Calculations on the Mn-Ag-Ga compound Mn2Ag5Ga (space group Pbam) with MS0 (remark: not the ground state; doubtful: it includes the strain energy of another functional's geometry) yield a formation energy of 0.01 eV atom⁻¹. Calculations on Mn3Au5 (space group P4/mmm) with GGA-PBEsol yield a formation energy of -0.03 eV atom⁻¹. Calculations on the La-Ag-Cd compound LaAg2Cd2 (space group I4/mmm) with r²SCAN yield a formation energy of -0.20 eV atom⁻¹. With mBEEF, we obtain for platinum titanium silicide (Pt2Ti3Si4) (space group P3m1) a formation energy of -0.47 eV atom⁻¹. With HSE06+D3(BJ), we obtain for HfSn2S2Se4 (space group P3m1) (remark: doubtful: it includes the strain energy of another functional's geometry) a formation energy of -0.87 eV atom⁻¹. Calculations on the Pu-Co compound PuCo2 (space group Fd-3m) with r²SCAN (remark: doubtful: the run may have ended in a false, metastable or unconverged electronic or spin state) yield a formation energy of 0.09 eV atom⁻¹. With GGA-PBEsol, we obtain for Co3P2O8 (space group P-1) a formation energy of -1.50 eV atom⁻¹. Calculations on Li5PO5 (space group C2/m) with PBEsol+D3(BJ) (remark: doubtful: it includes the strain energy of another functional's geometry) yield a formation energy of -2.10 eV atom⁻¹. Calculations on Zr2NiSbP (space group P63/mmc) with MACE-MPA-0 (machine-learned potential) yield a formation energy of -0.93 eV atom⁻¹. Calculations on sodium strontium cadmium antimonide (Na2SrCdSb2) (space group P-4m2) with LDA (remark: doubtful: it includes the strain energy of another functional's geometry) yield a formation energy of -0.47 eV atom⁻¹. With GGA-PBEsol, we obtain for the Ta-Ir-Co compound Ta2Ir5Co (space group Amm2) a formation energy of -0.60 eV atom⁻¹. With GGA-PBEsol, we obtain for the Cu-In compound Cu5In2 (space group Cccm) a formation energy of -0.01 eV atom⁻¹. Calculations on the Cr-Fe compound Cr3Fe (space group Cmcm) with GGA-PBEsol yield a formation energy of 0.09 eV atom⁻¹. Calculations on Sb2B2N3P (space group R3m) with rev-vdW-DF2 yield a formation energy of 0.04 eV atom⁻¹. Calculations on Pd6S (space group R-3m) with RPA@r2SCAN yield a formation energy of 0.01 eV atom⁻¹. With rMS-RPBEl, we obtain for In2BiSe (space group R-3m) a formation energy of -0.11 eV atom⁻¹. With optB88-vdW, we obtain for Pb3Sn3S2Se4 (space group P-3m1) (remark: doubtful: it includes the strain energy of another functional's geometry) a formation energy of -0.56 eV atom⁻¹. With r²SCAN, we obtain for ZnGaAlSe4 (space group I-4) a formation energy of -0.88 eV atom⁻¹. With rev-vdW-DF2, we obtain for Pd8Pb2Bi (space group C2/m) (remark: doubtful: it includes the strain energy of another functional's geometry) a formation energy of -0.09 eV atom⁻¹. With GGA-PBEsol, we obtain for the Mg-Y-Co compound Mg3Y2Co2 (space group Cmmm) a formation energy of -0.13 eV atom⁻¹. Calculations on Ag2CdGeSSe3 (space group P1) with GGA-PBEsol yield a formation energy of -0.27 eV atom⁻¹. Calculations on the Nb-Ir-Co compound Nb2Ir3Co3 (space group P-6m2) with r²SCAN yield a formation energy of -0.38 eV atom⁻¹. With HSE, we obtain for MoRu (space group R-3m) (remark: doubtful: it includes the strain energy of another functional's geometry) a formation energy of 0.18 eV atom⁻¹. With GGA-PBEsol, we obtain for Mn3CoSn4 (space group P4/mmm) a formation energy of 0.21 eV atom⁻¹. Calculations on Sr2ScBiSn2O9 (space group Cmmm) with r²SCAN yield a formation energy of -2.42 eV atom⁻¹. With LDA, we obtain for the Ca-Hf-Nb-Ir compound Ca2HfNb3Ir4 (space group C222) (remark: doubtful: it includes the strain energy of another functional's geometry) a formation energy of -0.50 eV atom⁻¹. With MACE-MPA-0+D3(BJ) (machine-learned potential), we obtain for Cd4Zn4Se7Te (space group P3m1) a formation energy of -0.56 eV atom⁻¹. Calculations on copper bismuth selenide (Cu3BiSe4) (space group I-42m) with r²SCAN yield a formation energy of -0.24 eV atom⁻¹. Calculations on silver hafnium fluoride (Ag3HfF7) (space group Cm) with SevenNet-l3i5 (machine-learned potential) yield a formation energy of -2.33 eV atom⁻¹. With LDA, we obtain for the Sr-Ag compound SrAg3 (space group R-3m) a formation energy of -0.14 eV atom⁻¹. Calculations on MgHg4Se2Te3 (space group R3m) with GGA-PBEsol yield a formation energy of -0.28 eV atom⁻¹. With GGA-PBEsol, we obtain for silver aluminum sulfide (AgAlS2) (space group Amm2) a formation energy of -0.60 eV atom⁻¹.